Computed values

formula, case, method, remark, C_Q(⁶⁷Zn) [MHz], electric field gradient asymmetry parameter
low-density amorphous InGaZnO4 (4.75 g/cm³), "Zn atom (bonded to 4 O; 3.99 Å from the defect) at interstitial H (charge +1; as a hydroxyl; nearest metals Ga at 2.6 Å, In at 2.8 Å, Ga at 2.9 Å, Zn at 3.0 Å and Zn at 3.4 Å)", r²SCAN, such values missed their lab check; a learned potential made the glass, 33.1, 0.33